{"compound": "WNi2Al", "space_group": "P63/mmc", "method": "SevenNet-0 (machine-learned potential)", "single-crystal elastic constant C44 [GPa]": 45.52, "Poisson's ratio (Hill)": 0.396, "longitudinal sound velocity vl (polycrystalline) [km s⁻¹]": 4.928, "polycrystalline shear wave velocity [km s⁻¹]": 2.045, "Debye temperature derived from elastic moduli [K]": 291.5}
{"compound": "Ca4P2ClI", "space_group": "R-3m", "method": "PET-OMat-S (machine-learned potential)", "single-crystal elastic constant C44 [GPa]": 15.51, "Poisson's ratio (Hill)": 0.247, "longitudinal sound velocity vl (polycrystalline) [km s⁻¹]": 4.588, "polycrystalline shear wave velocity [km s⁻¹]": 2.659, "Debye temperature derived from elastic moduli [K]": 289.5}
{"compound": "Au5Pb", "space_group": "R32", "method": "MACE-MPA-0 (machine-learned potential)", "single-crystal elastic constant C44 [GPa]": 18.06, "Poisson's ratio (Hill)": 0.450, "longitudinal sound velocity vl (polycrystalline) [km s⁻¹]": 2.450, "polycrystalline shear wave velocity [km s⁻¹]": 0.739, "Debye temperature derived from elastic moduli [K]": 92.60}
{"compound": "TiMo3", "space_group": "P4/mmm", "method": "PET-OMAD-S (machine-learned potential)", "single-crystal elastic constant C44 [GPa]": 44.05, "Poisson's ratio (Hill)": 0.373, "longitudinal sound velocity vl (polycrystalline) [km s⁻¹]": 5.642, "polycrystalline shear wave velocity [km s⁻¹]": 2.540, "Debye temperature derived from elastic moduli [K]": 344.1}
{"compound": "AlVW", "space_group": "P3m1", "method": "MACE-MPA-0 (machine-learned potential)", "single-crystal elastic constant C44 [GPa]": 59.57, "Poisson's ratio (Hill)": 0.341, "longitudinal sound velocity vl (polycrystalline) [km s⁻¹]": 5.705, "polycrystalline shear wave velocity [km s⁻¹]": 2.801, "Debye temperature derived from elastic moduli [K]": 382.4}
{"compound": "Ir2Si3", "space_group": "P-3m1", "method": "PET-OMat-S (machine-learned potential)", "single-crystal elastic constant C44 [GPa]": 49.14, "Poisson's ratio (Hill)": 0.382, "longitudinal sound velocity vl (polycrystalline) [km s⁻¹]": 4.856, "polycrystalline shear wave velocity [km s⁻¹]": 2.123, "Debye temperature derived from elastic moduli [K]": 290.6}
{"compound": "RbMg4P2Bi", "space_group": "P4/mmm", "method": "PET-OMat-S (machine-learned potential)", "single-crystal elastic constant C44 [GPa]": 0.88, "Poisson's ratio (Hill)": 0.348}
{"compound": "CaCu2P4", "space_group": "I4/mmm", "method": "SevenNet-0 (machine-learned potential)", "single-crystal elastic constant C44 [GPa]": 9.50, "Poisson's ratio (Hill)": 0.418, "longitudinal sound velocity vl (polycrystalline) [km s⁻¹]": 4.701, "polycrystalline shear wave velocity [km s⁻¹]": 1.766, "Debye temperature derived from elastic moduli [K]": 227.0}
{"compound": "In4GaN5", "space_group": "R3m", "method": "PBEsol", "single-crystal elastic constant C44 [GPa]": 48.59, "Poisson's ratio (Hill)": 0.323, "Vickers hardness (empirical model) [GPa]": 8.592, "longitudinal sound velocity vl (polycrystalline) [km s⁻¹]": 5.664, "polycrystalline shear wave velocity [km s⁻¹]": 2.897, "Debye temperature derived from elastic moduli [K]": 394.7}
{"compound": "HfNi3Zn4", "space_group": "I4/mmm", "method": "MACE-MPA-0 (machine-learned potential)", "single-crystal elastic constant C44 [GPa]": 67.96, "Poisson's ratio (Hill)": 0.338, "longitudinal sound velocity vl (polycrystalline) [km s⁻¹]": 4.508, "polycrystalline shear wave velocity [km s⁻¹]": 2.228, "Debye temperature derived from elastic moduli [K]": 310.9}
{"compound": "HgZnSeTe", "space_group": "R3m", "method": "PBEsol", "single-crystal elastic constant C44 [GPa]": 16.00, "Poisson's ratio (Hill)": 0.344, "longitudinal sound velocity vl (polycrystalline) [km s⁻¹]": 3.189, "polycrystalline shear wave velocity [km s⁻¹]": 1.554, "Debye temperature derived from elastic moduli [K]": 170.7}
{"compound": "AuInAg2", "space_group": "P4/mmm", "method": "PET-OMat-S (machine-learned potential)", "single-crystal elastic constant C44 [GPa]": 15.92, "Poisson's ratio (Hill)": 0.421, "longitudinal sound velocity vl (polycrystalline) [km s⁻¹]": 2.755, "polycrystalline shear wave velocity [km s⁻¹]": 1.017, "Debye temperature derived from elastic moduli [K]": 128.1}
{"compound": "ScHf2Cu3", "space_group": "P4/mmm", "method": "PET-OMAD-S (machine-learned potential)", "single-crystal elastic constant C44 [GPa]": 51.87, "Poisson's ratio (Hill)": 0.357}
{"compound": "LaCuO2", "space_group": "P63/mmc", "method": "SevenNet-l3i5 (machine-learned potential)", "single-crystal elastic constant C44 [GPa]": 10.35, "highest Γ-point phonon frequency of the simulation cell [cm⁻¹]": 705.3, "Poisson's ratio (Hill)": 0.392}
{"compound": "Cs2KOI", "space_group": "P4/mmm", "method": "SevenNet-l3i5 (machine-learned potential)", "single-crystal elastic constant C44 [GPa]": 9.86, "Poisson's ratio (Hill)": 0.280, "longitudinal sound velocity vl (polycrystalline) [km s⁻¹]": 2.774, "polycrystalline shear wave velocity [km s⁻¹]": 1.532, "Debye temperature derived from elastic moduli [K]": 150.0}
{"compound": "LaPt5Al2", "space_group": "I4/mmm", "method": "PET-OMat-S (machine-learned potential)", "single-crystal elastic constant C44 [GPa]": 49.36, "Poisson's ratio (Hill)": 0.354, "longitudinal sound velocity vl (polycrystalline) [km s⁻¹]": 3.870, "polycrystalline shear wave velocity [km s⁻¹]": 1.841, "Debye temperature derived from elastic moduli [K]": 240.2}